According to LDA, a nanosheet of monoclinic Ga2SeTe (C2/m) (2 layers thick) has an ionization energy of 5.39 eV.
At the HSE06 level, the (100) surface of LaNiGeN (P4/nmm) (7.6 Å film) (remark: doubtful: it includes the strain energy of another functional's geometry) shows a surface energy of 1.26 J/m2.
At the SevenNet-l3i5 (machine-learned potential) level, the (111) surface of SmTl3 (Pm-3m) (8.2 Å film) shows a surface energy of 0.37 J/m2.
At the N12 level, the (110) tetragonal intermetallic Ti3CuZn2 surface (P4/mmm) (thickness t = 3.9 Å) shows a work function of 3.49 eV.
At the r2SCAN+rVV10 level, a Pt substitutional on Ni in tetragonal intermetallic Hf3Fe2Ni (P4/mmm) (1 out of 4) (remark: doubtful: the average over energy may be far from the value at the Fermi level itself, and can even change the other way) shows a density of states within about 0.4 eV of the Fermi level of 0.690 states/eV per atom.
At the HSE06 level, the (010) surface of Sr2ZnNAs (P21/m) (8.0 Å film) shows a calculated band gap of 1.41 eV.
According to PBEsol+DMFT, a neutral Ni-on-Pd antisite defect in tetragonal PdNi2S4 (palladium nickel sulfide) (I4_1/amd) (supercell of 28 atoms) has a largest lasting moment of a d shell in the paramagnet of 0.132 μB and a largest instantaneous moment of a d shell of 1.124 μB.
According to r2SCAN+SOC, a neutral interstitial C atom in tetragonal intermetallic Ag9Al2Sn (P4/mmm) (supercell of 24 atoms) has a density of states within about 0.4 eV of the Fermi level of 0.275 states/eV per atom.